Within r2SCAN, a molybdenum substitutional on niobium in ordered LiTa0.5Nb0.5O3 in R3 (1 out of 4) is found to have a net spin magnetic moment per cell of 1 Bohr magnetons and a highest spin magnetic moment among all atomic sites of 0.484 Bohr magnetons. An antimony substitutional on silicon in SnZnSi2O7 in C2 (1 out of 6) was studied in PBEsol (remark: doubtful), where its net spin magnetic moment per cell equals 0.926 Bohr magnetons. A neutral Ge vacancy (site 1 of 2) in Ge5SiN8 in I-4 (28-atom cell) was studied in LDA, where its net spin magnetic moment per cell equals 4 Bohr magnetons and its highest spin magnetic moment among all atomic sites equals 0.501 Bohr magnetons. As substituting for O (site 2 of 3) in Ba3Zr2O7 in I4/mmm (14.3% As) was studied in PBEsol (remark: doubtful), where its net spin magnetic moment per cell equals 0.108 Bohr magnetons and its highest spin magnetic moment among all atomic sites equals 0.037 Bohr magnetons. Within LDA, a cadmium substitutional on indium (site 1 of 3) in ordered In1.5Al0.5O3 in R3 (1 out of 12) is found to have a net spin magnetic moment per cell of 1 Bohr magnetons and a highest spin magnetic moment among all atomic sites of 0.094 Bohr magnetons. Within r2SCAN, a neutral nitrogen vacancy (site 3 of 4) in ordered Ge1.5Si1.5N4 in C2 (28 atoms per supercell) is found to have a net spin magnetic moment per cell of 1 Bohr magnetons and a highest spin magnetic moment among all atomic sites of 0.219 Bohr magnetons. Within PBE, a carbon substitutional on nitrogen in ferroelectric NaNO2 (dopant: C, 12.5%) is found to have a net spin magnetic moment per cell of 1.001 Bohr magnetons and a highest spin magnetic moment among all atomic sites of 0.262 Bohr magnetons. A sodium substitutional on magnesium in ordered MgGa0.5Al1.5O4 in C2/m (1 out of 4) was studied in PBE, where its net spin magnetic moment per cell equals 0.997 Bohr magnetons and its highest spin magnetic moment among all atomic sites equals 0.187 Bohr magnetons. Within PBE, a neutral magnesium vacancy in cubic perovskite MgKH3 (40 atoms per supercell) (remark: doubtful: the moment doesn't fit the electron count, so bands are partly filled on this k-mesh) is found to have a net spin magnetic moment per cell of 0.892 Bohr magnetons and a highest spin magnetic moment among all atomic sites of 0.028 Bohr magnetons. Within PBEsol, Hg substituting for Ga in a sheet of AlGaCl6 (1 in 4) is found to have a net spin magnetic moment per cell of 1 Bohr magnetons and a highest spin magnetic moment among all atomic sites of 0.115 Bohr magnetons. Within PBEsol, a carbon substitutional on nitrogen (site 4 of 4) in alpha-Si3N4 (1 out of 16) is found to have a net spin magnetic moment per cell of 1 Bohr magnetons and a highest spin magnetic moment among all atomic sites of 0.355 Bohr magnetons. Within PBE, a neutral oxygen vacancy (site 2 of 4) in ordered Ba0.5Sr0.5TiO3 in P4mm (30 atoms per supercell) (remark: doubtful: the moment doesn't fit the electron count, so bands are partly filled on this k-mesh) is found to have a net spin magnetic moment per cell of 1 Bohr magnetons and a highest spin magnetic moment among all atomic sites of 0.090 Bohr magnetons. Within PBE, Sb substituting for Ge in Ge3N4 in I-43d (1 in 12) (remark: doubtful) is found to have a net spin magnetic moment per cell of 0.477 Bohr magnetons and a highest spin magnetic moment among all atomic sites of 0.159 Bohr magnetons. Within PBE+U, neutral iron on the bismuth site (site 1 of 2) in FeBi2ScO6 in R3 (30 atoms per supercell) is found to have a net spin magnetic moment per cell of 20 Bohr magnetons and a highest spin magnetic moment among all atomic sites of 4.138 Bohr magnetons. A nitrogen substitutional on oxygen (site 3 of 3) in SiO2 in Ima2 (dopant: N, 6.25%) was studied in PBEsol, where its net spin magnetic moment per cell equals 1 Bohr magnetons and its highest spin magnetic moment among all atomic sites equals 0.501 Bohr magnetons. Within HSE06, a nitrogen substitutional on oxygen (next to 2 Fe) in FeSr2O3Cl in P4/nmm (dopant: N, 16.7%) is found to have a net spin magnetic moment per cell of 9.37 Bohr magnetons and a highest spin magnetic moment among all atomic sites of 4.118 Bohr magnetons.